According to r2SCAN, As1 Li1 O1 Se1 (space group No. 8) has an average distance from the O site to its first coordination shell of 1.704 Å.

According to rVV10, AgH4C2N3O2 (space group P21/c) has an average distance from the O site to its first coordination shell of 1.270 Å.

At the HSE06 level, C4H7BrINO2 (space group Cc) shows an average distance from the O site to its first coordination shell of 1.335 Å.

At the r2SCAN level, CaBiO2Br (space group C2/m) shows an average distance from the O site to its first coordination shell of 2.478 Å.